Calculated properties

[RPBE//r2SCAN+rVV10] (2×1) Ge(100) with one hydrogen atom chemisorbed on each atom of the surface dimers, etch step Br2(g) → Br (held as an anion, near the surface but with no covalent bond to it) + Br (on a further Ge and a further Ge), with the surface's Ge-Ge parted (the first reaction of Br2 near the Ge-Ge back bond of (*Ge)2GeBr2; once the site has reacted with 1 HBr), 1.28 nm² slab model (remark: not checked against measurements): adsorption energy before reaction (negative if bound) = 0.10 eV, reaction energy (from the separated reactants to the product) = 0.42 eV